| Formula | Space group | System | Theory | Remark | Result |
|---|---|---|---|---|---|
| diffusion of the As interstitial or interstitialcy along the Σ19 (331)[1-10] symmetric tilt grain boundary in diamond-cubic Si | - | net charge 0 e | r²SCAN | not checked against measurements | defect formation energy difference ΔEf (segregated minus in bulk Si, negative if bound) -2.00 eV |
| AlH(CH₃)₂Cl(ads) + TiCl₃(ads) → Ti(CH₃)Cl₃(ads) + AlH(CH₃)Cl(ads) on Al-terminated γ-TiAl(110) | - | - | harmonic transition-state theory on r²SCAN+rVV10//rev-vdW-DF2 | the same calculation in rev-vdW-DF2 missed its lab check on barriers; the slab's lower magnetic state isn't used | log10 kb (s⁻¹ per site, unit coverages) at 300 °C 3.5 |
| GaMe3 adsorbed on amorphous SiO2 with 4.1 F per nm² | - | coverage 0.69 per nm², intact | r²SCAN+rVV10 | one small patch, and a learned potential made the glass; the surface is metastable, as it has a lower form | adsorbate net charge from Bader analysis 0.03 e; vacuum-level change caused by the adsorbate 0.01 eV |
| (CH₃)₂NNH₂* dissociation into N(CH₃)₂* and NH₂* on Rh(111) | - | - | r²SCAN+rVV10//rev-vdW-DF2 | the same calculation in rev-vdW-DF2 missed its lab check; the slab's lower magnetic state isn't used | transition-state energy relative to the adsorbed reactant 0.48 eV; ETS − E(gas-phase reactant) -1.50 eV |
| gas-phase dissociation GaBr3(SMe2)⁺ → GaBr3⁺ + Me2S | - | - | ωB97M-V//ωB97X-D3(BJ) | not checked against measurements | ΔE of dissociation at 0 K 2.16 eV |
| TiSi2 | Fddd | Ga migration by the vacancy mechanism, on Si's site, paired with a vacancy of Si, axes a < b < c | optB86b-vdW on r²SCAN geometries | the same calculation in r2SCAN missed its lab check | extrinsic diffusion activation energy (fixed vacancy concentration) 0.49 eV |
| clean TiN(100) vs. amorphous Si₃N₄ (4.3 NH₂/nm², 4.3 NH/nm²) | - | initial uptake of (benzene)(1,3-cyclohexadiene)ruthenium after the inhibitor aniline (100 Pa; a full layer wherever it stays), precursor partial pressure 10 Pa | transition-state theory on r²SCAN+rVV10 (no better than guessing on published processes) | this method missed its lab check on sticking probabilities; first steps on ideal surfaces, not a film's selectivity; one patch of a glass that a learned potential made; the limits are for a further step that takes 1 s or no time; the slab has a lower form; this approach missed its lab check on selectivity; uptake on Si3N4 may be too low; uptake on TiN(100) may be too low | lower limit of lg(r_TiN(100)/r_Si₃N₄) at 150 °C -49.1; lower limit of lg(r_TiN(100)/r_Si₃N₄) at 250 °C -39.8; lower limit of lg(r_TiN(100)/r_Si₃N₄) at 350 °C -33.4; upper limit of log10 of the uptake rate on TiN(100) over that on Si₃N₄ at 150 °C -44.5; upper limit of log10 of the uptake rate on TiN(100) over that on Si₃N₄ at 250 °C -33.2; upper limit of log10 of the uptake rate on TiN(100) over that on Si₃N₄ at 350 °C -25.8 |
| aqueous conversion of [ZrCl(OH)4(H2O)]⁻ (distorted octahedral, singlet) to [ZrCl(OH)4]⁻ (trigonal bipyramidal, singlet) | - | balanced with H2O(l) | PBE0-D3(BJ)/SMD//B3LYP-D4 with no outer waters | not checked against measurements | ΔG°(25 °C) -3.7 kJ/mol |
| clean copper (111) surface | - | HfI4 adsorbed on a full inhibitor layer of pyridine (bound by pyridine → C5H4N* + ½ H2; 4.7 per nm²), 1.48 nm² periodic slab model | transition-state theory on r²SCAN+rVV10 | not checked against measurements; with estimated vibrations | Arrhenius activation energy for molecular desorption (250 °C) 0.49 eV; log10 A (s⁻¹), molecular desorption, 250 °C 17.8; lg(k_des/s⁻¹), molecular desorption, T = 150 °C 11.9; lg(k_des/s⁻¹), molecular desorption, T = 250 °C 13.0 |
| amorphous Si3N4 with 4.3 NH2 and 4.3 NH per nm² | - | Mo atom (bonded to 4 N, and to N of the surface) of intact adsorbed Mo(NMe2)4, coverage 0.86 per nm² | r²SCAN+rVV10 | one small patch, and a learned potential made the glass; the surface is metastable, as it has a lower form; partly dissociated, with a bond stretched by over 18%; a bond of the surface opens | minimum bond distance r_min(Mo–N) 1.92 Å; length of the longest molybdenum–nitrogen bond 2.30 Å; Mo(adsorbate)-N(surface) bond distance 2.33 Å; height h above the top non-H atom of the adsorbate-free slab 1.5 Å |
| Si₃Ge (P-4m2) doped with bismuth to 7.5×10²⁰ cm⁻³ (2.08% of the silicon sites) | - | ordered alloy, periodic array of neutral dopants, site beside 2 Si and 2 Ge, at the undoped r2SCAN lattice, site symmetry mm2, no spin-orbit coupling | LAK on r²SCAN geometries | the same calculation in HSE06 missed its lab check; another form is close in energy, and other methods may prefer it; the sampled k-points may miss some valleys | electron optical mass in the jellium-doped pure host at equal carrier density 0.456 m0; unscreened plasma frequency of the undoped host with the same number of electrons in a jellium background 1.51 eV |
| InGaZnO₄ | P2/m, no. 10 | missing oxygen atom paired with a missing gallium atom, Ga and Zn ordered in rows, charge 0, spin 1/2, on the O site with 2 Ga and 2 Zn at a mean 1.99 Å, about C1 symmetry, nucleus: Zn with 4 O at 1.91 to 2.00 Å, 2.34 Å from the atom with the most spin | PBEsol on HSE06 geometries | the isotropic part lacks core polarization | ⁶⁷Zn isotropic hyperfine interaction A_iso -18.8 MHz; axial hyperfine parameter b(⁶⁷Zn) (where A∥ = a + 2b) 5.35 MHz |